First-principles data

Compound; Space group; Case; Method; Result
CaMgFeH6; F-43m; In substituting for Fe, 1 in 4; PW91; calculated gap between filled and empty levels 0.000 eV
tetragonal GeO₂; -; P-for-O substitution, P doping level: 6.25%; DFT (PBEsol); calculated gap between filled and empty levels 0.000 eV
tetragonal In₅AsSb₄; I-4m2, No. 119; Ti-for-In substitution (site 3 of 3), Ti doping level: 20%; HSE06 hybrid DFT; "calculated gap between filled and empty levels 0.096 eV; net spin moment of the cell 0.999 μB; largest spin moment on one atom 0.916 μB"
Ga3Al3As3SbP2; P31m; Zn substituting for Ga, 1 in 9; DFT (PBEsol); calculated gap between filled and empty levels 0.000 eV
orthorhombic GeSi₃; Pmm2, No. 25; Ga-for-Si substitution (site 6 of 6), Ga doping level: 11.1%; GFN1-xTB (tight binding); calculated gap between filled and empty levels 0.000 eV
tetragonal NbP (niobium phosphide); I4₁md, No. 109; Ti-for-Nb substitution, substitution level 1/18; r2SCAN meta-GGA; calculated gap between filled and empty levels 0.000 eV
orthorhombic SiSn; Pmma, No. 51; -; PBEsol+SOC; calculated gap between filled and empty levels 0.000 eV
Ge3N4; I-43d; neutral N vacancy, 28-atom cell; DFT (PBE); calculated gap between filled and empty levels 0.000 eV
triclinic Sb₄S₃Te₃; P-1, No. 2; -; DFT (PBE); calculated gap between filled and empty levels 0.084 eV
In3PAs2; Imm2; -; AM05; calculated gap between filled and empty levels 0.000 eV
Sn4S5Se3; P1; Sb substituting for S (site 5 of 5), 1 in 10; vdW-DF-C09; calculated gap between filled and empty levels 0.000 eV
rhombohedral Ge₃Si₇; R3m, No. 160; neutral vacancy on the Ge sublattice (site 3 of 3), supercell size: 30 atoms; DFT-LDA; calculated gap between filled and empty levels 0.000 eV